* zinc-blende BePo in F-43m: HSE06 with spin-orbit coupling difference between the direct and fundamental band gaps (HSE06+SOC) 0.33 eV, E<sub>g</sub>(HSE06) − E<sub>g</sub>(HSE06+SOC) 0.85 eV